DFT results

Task: estimate the r2SCAN meta-GGA result for a Sn-for-S substitution (site 1 of 3) in wurtz-stannite Cu2HgSiS4 (on 1 of 16 sublattice sites).
Answer: calculated largest gap near EF 0.488 eV and calculated gap between the highest occupied and lowest unoccupied levels 0.488 eV

Task: estimate the HSE06 hybrid DFT result for Pt12HfIn7 (P3m1) (far pair) (remark: doubtful: it includes the strain energy of another functional's geometry).
Answer: energy of the pair relative to the two isolated defects -0.503 eV

Task: estimate the PET-OMat-S (machine-learned potential) result for an Y-for-Zr substitution in ZrRu3C (Pm-3m) (on 1 of 8 sublattice sites).
Answer: ΔE_sub 0.28 eV

Q: What does r2SCAN+rVV10 give for a Pb-for-Bi substitution in Ca2BiSbO6 (R3) (on 1 of 4 sublattice sites)?
A: The cell spin magnetic moment is 1 Bohr magnetons and the maximum atom-resolved spin moment is 0.169 Bohr magnetons.

Q: What does DFT-LDA give for Ge substituting for P in monazite-type BiPO4 (P21/c) (1 in 4) (remark: doubtful: the moment doesn't fit the electron count, so bands are partly filled on this k-mesh)?
A: The cell spin magnetic moment is 0.813 Bohr magnetons and the maximum atom-resolved spin moment is 0.155 Bohr magnetons.

Task: estimate the r2SCAN meta-GGA result for an Al-for-Sn substitution (next to 2 S and 4 Se) in Pb5Sn3SSe7 (Pm) (on 1 of 6 sublattice sites).
Answer: unit cell dimension a 7.416 Å, lattice parameter b 4.392 Å, lattice constant c 14.33 Å and relative change in volume per atom 0.330 %

Task: estimate the r2SCAN meta-GGA result for the (100) face of SrLa4Te5 (I4/mmm) (t_film = 9.1 Å).
Answer: average nearest-neighbor distance ⟨dNN⟩ 3.189 Å, height difference between the highest and lowest nuclei in the film 7.194 Å and min. internuclear distance 3.100 Å

Q: What does HISS give for a film, in (100) orientation, of Pd7In (roughly 8 angstroms thick)?
A: The WF is 5.01 eV.

Q: What does GFN1-xTB (tight binding) give for a neutral Sn-on-Ge antisite (site 6 of 7) in SnGe13 (Imm2) (28-atom cell)?
A: The electronic DOS in a window of about ±0.4 eV centered on the Fermi energy is 0.074 states/eV per atom.

Task: estimate the r2SCAN meta-GGA result for the (100) face of CdC4N2H4Cl2 (C2/m) (t_film = 17.3 Å).
Answer: surface formation energy 0.08 J/m²

Q: What does r2SCAN meta-GGA give for a neutral C interstitial defect in ZrNiSi (Imm2) (calculated in a cell of 24 atoms)?
A: The electronic DOS in a window of about ±0.4 eV centered on the Fermi energy is 0.504 states/eV per atom.

Q: What does r2SCAN+SOC give for Ta2MoSi2C5 (P3m1)?
A: The electronic DOS in a window of about ±0.4 eV centered on the Fermi energy is 0.405 states/eV per atom.

Q: What does GGA-PBEsol give for the (11-20) surface of hcp Ni (P63/mmc) (6.1 Å film)?
A: The average nearest-neighbor distance ⟨dNN⟩ is 2.363 Å, the height difference between the highest and lowest nuclei in the film is 4.703 Å and the min. internuclear distance is 2.352 Å.

Q: What does mBEEF give for CoMg2In2 (P4/mmm)?
A: The electronic DOS in a window of about ±0.4 eV centered on the Fermi energy is 0.459 states/eV per atom.

Q: What does HSE06 hybrid DFT give for the (001) face of LaPdSn2 (Cmcm) (t_film = 9.3 Å) (remark: doubtful: it includes the strain energy of another functional's geometry)?
A: The surface formation energy is 0.85 J/m².

Task: estimate the SevenNet-l3i5+D3(BJ) (machine-learned potential) result for LaY2AlO6 (R3).
Answer: shear modulus (VRH average) 63.91 GPa, VRH Young's modulus 167.7 GPa, elastic stiffness constant C11 281.8 GPa, elastic stiffness constant C12 121.0 GPa, elastic stiffness constant C13 85.11 GPa and elastic stiffness constant C33 215.2 GPa